Compound; Symmetry; System; Functional; Remark; Result
borophosphosilicate glass with three B and two P to 14 Si (modelled as Si28B6P4O75); -; one H2O molecule, at one cell's bottleneck, in a ring of 8 Si, 2 B, 1 P and 11 O atoms, centred 2.04 Å from the nearest atom of the undisturbed glass, closest contact H to O 1.58 Å; r2SCAN on r2SCAN+rVV10 geometries; "not checked against measurements; the glass is a bond-switching model; a lower path may be missing"; "barrier to permeation (highest point of the easiest path through the glass, relative to the free gas) 0.36 eV; barrier to diffusion (highest point of the easiest path through the glass, relative to the lowest site) 0.84 eV"
interstitial H at the Σ11 (113)[1-10] symmetric tilt grain boundary in fluorite CoSi2; -; 1.07 solutes per nm² of boundary; RPBE; not checked against measurements; segregation energy from the same sort of site in bulk CoSi2 (negative if bound) (most stable site) -0.48 eV
4H-SiC(0001), with one OH on each top Si atom; -; ordered monolayer of the silanetriol C12H28O3Si (O-H* + R-Si(OH)3 → O-Si(OH)2R* + H2O, R = dodecyl), areal density 4.88 nm⁻², 2-molecule supercell; BEEF-vdW on rev-vdW-DF2 geometries; "this kind of calculation missed its lab check; on the hexagonally stacked one of this polytype's two terraces; such changes were mostly too negative; the silanes aren't cross-linked"; change in work function on coating (the step in the vacuum level, with no band bending) -0.03 eV
ZnF2(110); -; ligand transfer F* + Si(CH3)4 → CH3* + SiF(CH3)3, which hands CH3 to a top Zn atom (originally bonded to 5 F), 1.65 nm² cell; r2SCAN+rVV10; not checked against measurements; "adsorption energy before reaction (negative if bound) -1.01 eV; reaction energy (from the separated reactants to the separated products) 0.58 eV; reaction energy (from the separated reactants to the adsorbed products, before desorption) -0.56 eV; desorption energy of the gaseous product 1.14 eV"
bare RuAl(110); -; "surface Al atom (bonded to 6 Ru and 2 Al, and to F of the adsorbate; level with the adsorbate-free surface's top heavy atom; one of 2 alike) beside reacted CF3 (split into CF (on Ru) and 2 × F (on Al and Ru)), coverage 1.00 per nm²"; PBEsol ΔSCF on r2SCAN+rVV10 geometries; "its lab check passed, but had no case like this; other products may be lower"; core-level Al 2p3/2 binding-energy shift (relative to the substrate's own line) 0.81 eV
splitting of SiH3CH3* into CH3* and SiH3* on the tetragonal MoSi2(112) surface with silicon as the outermost layer; -; -; r2SCAN+rVV10//rev-vdW-DF2; not checked against measurements; reaction energy (each species adsorbed separately) -1.25 eV
HF/H3O⁺ pathway for Si–N cleavage of the SiO_xN_y model cluster Si(OSiH3)(NH2)2-NHSiH3 in water; -; with 3 extra water molecules treated explicitly, 1 mol L⁻¹ preassembled etchant, via an associative pathway; B3LYP-D4/C-PCM; "this method missed its lab check; probably overstates the barrier, as another protonated group would leave first; ωB97M-V's Si-N barriers are far below those from measured etch rates"; Gibbs energy rise at 25 °C (between the two points that set ωB97M-V's barrier) 23.4 kJ/mol
amorphous form of InGaZnO4; -; "Ga atom (bonded to 5 O; to 4 O without the defect; 2.44 Å from the defect) at interstitial H (charge -1; as a hydroxyl; nearest metals Zn at 2.4 Å, Ga at 2.4 Å, Zn at 2.7 Å, In at 3.1 Å and In at 3.3 Å)"; r2SCAN meta-GGA; "such values missed their lab check; a learned potential made the glass; metals trap two of the electrons, and in HSE06 such forms are almost never as stable as charge +1; includes a lasting rearrangement of the glass"; "quadrupole coupling C_Q of ⁷¹Ga -22.7 MHz; field-gradient asymmetry η 0.43"
baddeleyite-type HfO2; -; V(O)-Ti(Hf), charge -2, spin 1, on the O site with 4 Hf at a mean 2.20 Å, about C1 symmetry, nucleus: Hf with 7 O at 2.04 to 2.27 Å, 3.37 Å from the atom with the most spin; HSE06 hybrid DFT; "hardly checked against measurements for such a metal; the isotropic part lacks core polarization"; "isotropic ¹⁷⁷Hf hyperfine coupling a 3.39 MHz; axial ¹⁷⁷Hf hyperfine coupling b (A∥ = a + 2b) -0.15 MHz"
amorphous InGaO_x (In/Ga = 3/1); -; "Ga atom (bonded to 5 O; 3.26 Å from the defect) at an O vacancy holding one H (charge +1; as H on metal; the missing O was bonded to 1 In and 2 Ga; nearest metals Ga at 2.1 Å, In at 2.3 Å, Ga at 2.7 Å, Ga at 3.3 Å and In at 3.5 Å)"; LAK on r2SCAN geometries; "such values missed their lab check; a learned potential made the glass"; quadrupole coupling C_Q of ⁷¹Ga 9.2 MHz
regular O atom near the a-HfO2/a-InGaZnO4 interface; -; 0.8 Å into the amorphous HfO2 from interface 1, total charge +1, reaction: O-H → H on another O, sought towards the channel's middle; HSE06 hybrid DFT; "one path at one site in one model; may include a change elsewhere in the stack; the products have a lower arrangement; not checked against measurements"; "reverse barrier 0.62 eV; reaction energy (final less initial state) -0.37 eV"
an isolated pair of neutral Ag and Ir atoms; -; lowest electronic state found, head-on collision, by centre-of-mass energy; scalar-relativistic MP2; not checked against measurements; distance of closest approach (at 300 eV) 0.977 Å
amorphous In-Ga-Zn oxide (In:Ga:Zn = 1:1:2); -; "In atom (bonded to 5 O; 3.68 Å from the defect) at interstitial H (charge -1; as H on metal; nearest metals Zn at 1.7 Å, In at 1.9 Å, Zn at 3.2 Å, Ga at 3.3 Å and Ga at 3.3 Å)"; r2SCAN meta-GGA; "not checked against measurements; a learned potential made the glass; usually not the lowest form at this charge; without the cell's charged background, about 0.2 eV higher per unit of positive charge; with the core hole its sign may differ"; "initial-state In 1s binding-energy shift (relative to its element's mean in the defect-free film) 0.09 eV; initial-state In 1s binding-energy shift (relative to the same atom without the defect) -0.05 eV"
Si adatom on TiSi2(111) (C54 structure, Si termination); -; top atoms shifted to the lowest form found in the cut's own cell, with a the shortest axis and c the longest; DFT (PBEsol); not checked against measurements; effective formation energy (against the bulk, stoichiometric crystal at 300 °C) 0.53 eV
TiO2 with a rutile-type crystal structure; -; (101) film at -0.5% biaxial strain, space group P21/c, the ideal rutile cell's axes; DFT-LDA; "the same calculation in r2SCAN+rVV10 missed its lab check; r2SCAN+rVV10 missed a lab check of how strain shifts anatase's soft mode; undoped rutile TiO2 comes out much too soft"; "soft-mode frequency along a 130 cm-1; soft-mode frequency along b 138 cm-1; soft-mode frequency along c 130 cm-1; soft-mode share of the ionic permittivity along a 0.48; soft-mode share of the ionic permittivity along b 0.95; soft-mode share of the ionic permittivity along c 0.60"
splitting of chemisorbed SiBr3CH3 into adsorbed SiBr2CH3 and a bromine adatom on Si-terminated WSi2(112) with the tetragonal structure; -; -; optB88-vdW//rev-vdW-DF2; the same calculation in rev-vdW-DF2 missed its lab check; "activation barrier from the adsorbed reactant 0.50 eV; energy of the transition state relative to the gas-phase reactant -0.14 eV"
bare (111)-oriented copper surface; -; "surface Cu atom (bonded to 9 Cu, and to Mo of the adsorbate; level with the adsorbate-free surface's top heavy atom; one of 2 alike) beside the adsorbed product of the step Mo(CO)6 → Mo(CO)5* + CO*, at a coverage of 1.14/nm²"; r2SCAN ΔSCF on r2SCAN+rVV10 geometries; "its lab check passed, but had no case like this; the product may have lower forms"; "core-level Cu 2p3/2 binding energy (from the Fermi level, calibrated to one measured line) 932.73 eV; core-level Cu 2p3/2 binding-energy shift (relative to the substrate's own line) -0.07 eV; initial-state part of the Cu 2p3/2 shift (relative to the substrate's own line) -0.10 eV; final-state (screening) part of the Cu 2p3/2 shift (relative to the substrate's own line) 0.03 eV"
oxygen vacancy (V_O) in the vicinity of the Al2O3/Al0.25Ga0.75N(0001) interface; -; 3.9 Å into amorphous Al2O3 from interface 2 (N face, (000-1), of Al0.25Ga0.75N), site bonded to 4 Al; HSE06 hybrid DFT; one site in one model; "net spin moment (charge state +2) 0.00 μB; shortest distance across the vacancy, Al-Al (charge state +2) 2.78 Å"
the gas-phase reaction SiF3(NMe2) → SiF2(NMe2) + F; -; -; a collision-limit estimate on PBE0-D3(BJ); not checked against measurements; "log10 of an upper bound on the high-pressure rate constant in s⁻¹ (200 °C) -54.2; log10 of an upper bound on the high-pressure rate constant in s⁻¹ (300 °C) -41.6; log10 of an upper bound on the high-pressure rate constant in s⁻¹ (400 °C) -32.8"
aqueous conversion of [Mn(SO4)(H2O)5] (octahedral, sextet, ligand bound by 1 sulfuryl O) to [Mn(SO4)(H2O)4] (trigonal bipyramidal, sextet, ligand bound by 1 sulfuryl O); -; "balanced by liquid water; ligand, in any protonation state: sulfate"; r2SCAN-D4/SMD//B3LYP-D4 with no outer waters; not checked against measurements; standard Gibbs energy change at 25 °C 16.8 kJ/mol
Mo(110), with half a layer of O in threefold hollows (2×1); -; one impact of a neutral 25 eV Ar atom, normal incidence, impact parameters 0.72 Å to O (1.1 Å above the surface) and 0.97 Å to Mo (0.1 Å below), slab at 0 K, depth measured from the topmost host atom, positive inward; r2SCAN molecular dynamics; one trajectory, not a mean; "distance from the projectile to its nearest atom (at 46.3 fs) 2.16 Å; distance from the projectile to its nearest atom (at 60.9 fs) 2.95 Å; distance from the projectile to its nearest atom (at 74.8 fs) 3.26 Å; distance from the projectile to its nearest atom (at 88.6 fs) 3.70 Å; distance from the projectile to its nearest atom (at 102.4 fs) 3.82 Å"
the reaction Al(CH3)(Cp)* → Al(Cp)* + CH3* on Al/Sc-terminated Al3Sc(111); -; -; optB88-vdW//rev-vdW-DF2; this method puts whole depositions too far uphill; reaction energy (each species adsorbed separately) 0.04 eV
a single Mo adatom on bare MgO(100); -; -; transition-state theory on r2SCAN+rVV10; "this method missed its lab check on barriers; only a scale, as the barrier is under 3 kT"; rate per path of hopping in the easiest direction (400 °C) 6.2e+10 s⁻¹
monolayer MoS2, after replacing 5.7 S per nm² by 2 O each; -; reaction S(surface) + 2 H2O(g) → 2 O(surface) + H2S(g) + H2(g), 1.40 nm² cell; HSE06//r2SCAN+rVV10; "not checked against measurements; a rebuilt layer, which a real surface needn't reach"; "mean reaction energy (from zero up to this coverage) 3.08 eV; mean reaction energy (from 2.9 per nm² up to this coverage) 2.49 eV"
Ti–Os pair (neutral atoms, isolated); -; lowest state found, referenced to the free atoms; scalar-relativistic MP2; "not checked against measurements; lacks spin-orbit coupling, which matters here"; "interaction energy (1 Å apart) 123.2 eV; interaction energy (1.1 Å apart) 69.85 eV; interaction energy (1.2 Å apart) 37.17 eV"
gaseous AlEt3⁻; -; doublet, anion of: triethylaluminium; ωB97X-D3(BJ); the ion is at best metastable; "Al-C distance (center to ligand) 2.019 Å; C-Al-C angle 110 degrees"
Cu2O(100) with 5.6 bridging OH per nm² (a model of copper's native oxide); -; reaction O-H* + butanal → O-(butanal·H)*, 1.43 nm² cell; r2SCAN+rVV10; -; "H-O distance at the transition state (a bond that the reaction forms) 1.27 Å; C-O distance at the transition state (a bond that the reaction forms) 1.74 Å; O-H distance at the transition state (a bond that the reaction breaks) 1.20 Å; lower bound on the transition state's imaginary frequency 1580 cm-1"
a-Si3N4 surface bearing 4.3 NH2 groups and 4.3 NH groups per nm²; -; "reaction [CH3O3S]* + HfCp(NMe2)3 → NMe2* + [CH3O3S]Hf(C5H5)(NMe2)2 (HfCp(NMe2)3 = (cyclopentadienyl)tris(dimethylamido)hafnium) at a full inhibitor layer of methanesulfonic acid (bound by MeSO3H + NH2* → CH3SO3* + NH3; 3.4 per nm²), less one molecule per cell,, lateral cell area 1.16 nm², under 10 Pa of gas"; transition-state theory on ωB97M-V//r2SCAN+rVV10; "not checked against measurements; a higher saddle may lie on the way; an unconfirmed saddle; its edge-sharing tetrahedra may be unusually reactive; one patch of a glass that a learned potential made; the slab has a lower form; with estimated vibrations"; log10 of the rate constant of the reaction from the adsorbed state in s⁻¹ (250 °C) -18.8
thiospinel CuIr2S4; Fd-3m; r2SCAN structure; LAK; -; "ballistic conductance per area (across the (001) plane) 0.304 ×10¹⁵ S/m²; ballistic conductance per area (across the (110) plane) 0.312 ×10¹⁵ S/m²; ballistic conductance per area (across the (111) plane) 0.302 ×10¹⁵ S/m²"
reaction Zn(Me-amd)(C2H5)* → Zn(C2H5)* + Me-amd* on Ir(111); -; Me-amd: N,N'-dimethylacetamidinate; harmonic transition-state theory on RPBE//rev-vdW-DF2; no saddle was found on the path; "log10 of the forward rate constant in s⁻¹ (200 °C) 13.0; log10 of the forward rate constant in s⁻¹ (300 °C) 13.1; log10 of the forward rate constant in s⁻¹ (400 °C) 13.1; log10 of the backward rate constant in s⁻¹ (300 °C, per site at unit coverages) 1.1; log10 of the reaction probability per collision from the gas (300 °C) -4.1"
wurtzite Al0.67Sc0.33N alloyed with Ca at 8.33% of the metal sites and O at 8.33% of the non-metal sites; -; no applied stress, one SQS realization with cell contents Al28Sc16Ca4N44O4; DFT (PBEsol); -; longitudinal sound speed along c at open circuit 8.25 km/s
CuAu-ordered AlGaAs2; -; Ta(Ga), ordered alloy; HSE06 hybrid DFT; "spin-orbit coupling matters here, and is left out; less sure for a partly filled d or f shell; a charge may not be stable"; "transition level above valence band (+2/+1) 0.26 eV; transition level below conduction band (+2/+1) 1.58 eV"